[r²SCAN] Ca4SSe3 [#65], (001)-plane biaxial strain: -3.6%, cell clamped out of plane: mean distance to the nearest neighbour = 2.823 Å, shortest distance from Ca to its first shell of neighbours = 2.793 Å, longest distance from Ca to its first shell of neighbours = 2.918 Å
[r²SCAN] Y2HfO5 [#63], keeping the La2HfO5 lattice: mean distance to the nearest neighbour = 2.186 Å, mean distance from the Y site to its 6 nearest neighbours = 2.378 Å
[r²SCAN] HfVNi2Ge4 [#99], keeping the HfTiNi2Ge4 lattice: mean distance to the nearest neighbour = 2.531 Å, mean distance from the V site to its 12 nearest neighbours = 2.771 Å
[r²SCAN] Zr3O2S [P63/mmc], on the lattice of Zr3C2S: mean distance to the nearest neighbour = 2.397 Å, mean distance from the O site to its 6 nearest neighbours = 2.357 Å
[PBEsol] Ca3SiO [#74], keeping the Sr3SiO lattice: mean distance to the nearest neighbour = 2.652 Å, mean distance from the Ca site to its 2 nearest neighbours = 2.522 Å
[HSE06] Pb2Sn2Se2STe [#8], +1% (001) biaxial strain (remark: doubtful: the cells may differ in a second way, such as a distortion that only some of them made, so their differences needn't come from the stated change): mean distance to the nearest neighbour = 2.909 Å
[r²SCAN+D3(BJ)] Sb4Se4TeS [#10], (001)-plane biaxial strain: -1.5%, cell clamped out of plane: mean distance to the nearest neighbour = 2.794 Å, shortest distance from Te to its first shell of neighbours = 3.023 Å, longest distance from Te to its first shell of neighbours = 3.086 Å
[r²SCAN+D3(BJ)] ZrSn2S2Se4 [#156], [0001] axis strained by +2.4%, remaining dimensions unchanged: mean distance to the nearest neighbour = 2.649 Å, shortest distance from S to its first shell of neighbours = 2.572 Å, longest distance from S to its first shell of neighbours = 2.607 Å